Computed values

GGA-PBEsol predicts that Y-P co-doped m-Hf<sub>0.5</sub>Zr<sub>0.5</sub>O<sub>2</sub> (P21/c), 3.12 cat% Y and 3.12 cat% P (unstressed, disorder represented by a single Hf<sub>15</sub>Zr<sub>15</sub>YPO<sub>64</sub> quasirandom cell) (remark: not checked against measurements) has a pseudocubic lattice parameter, shortest axis of 5.138 Å, an intermediate axis length of the pseudocubic unit cell of 5.171 Å and a length of the longest pseudocubic cell edge of 5.312 Å. HSE gives monoclinic (P21/c) HfO2 with Ho on 6.25% of the cation sites and compensating vacancies on 1.56% of the O sites (stress-free, one quasi-random Hf30Ho2O63 cell) (remark: not checked against measurements) a pseudocubic lattice parameter, shortest axis of 5.160 Å, an intermediate axis length of the pseudocubic unit cell of 5.185 Å and a length of the longest pseudocubic cell edge of 5.324 Å. GGA-PBEsol predicts that antipolar orthorhombic (Pbca) ZrO<sub>2</sub> doped with 12.5 cat.% Al, charge-compensated by oxygen vacancies on 3.12% of the O sites (in-plane lattice fixed to the polar phase's (001) plane at -2% biaxial strain, most stable orientation of this phase, one Zr<sub>28</sub>Al<sub>4</sub>O<sub>62</sub> special quasirandom structure) (remark: not checked against measurements) has a pseudocubic lattice parameter, shortest axis of 4.919 Å, an intermediate axis length of the pseudocubic unit cell of 5.120 Å and a length of the longest pseudocubic cell edge of 5.190 Å. HSE predicts that (La, V)-codoped t-HfO<sub>2</sub> (P42/nmc) with dopants on 3.12% and 3.12% of cation sites, respectively (unstressed, disorder represented by a single Hf<sub>30</sub>LaVO<sub>64</sub> quasirandom cell) (remark: not checked against measurements; the tetragonal cell is distorted, and is tetragonal only on average) has a pseudocubic lattice parameter, shortest axis of 5.081 Å, an intermediate axis length of the pseudocubic unit cell of 5.094 Å and a length of the longest pseudocubic cell edge of 5.236 Å.